{"compound": "non-crystalline Ga-Zn oxide of metal composition Ga:Zn = 1:1", "system": "O atom (bonded to 1 Ga and 2 Zn; 3.66 Å from the defect) at an O vacancy (charge 0; the missing O was bonded to 3 Ga; nearest metals Ga at 1.5 Å, Ga at 1.9 Å, Ga at 2.1 Å, Zn at 3.2 Å and Zn at 3.6 Å)", "method": "DFT (r2SCAN)", "remark": "not checked against measurements; a learned potential made the glass; includes a lasting rearrangement of the glass; with the core hole its sign may differ", "initial-state O 1s core-level binding energy shift relative to the O average in the defect-free film [eV]": -0.77, "initial-state oxygen 1s core-electron binding energy minus that of the same atom without the defect [eV]": -0.18}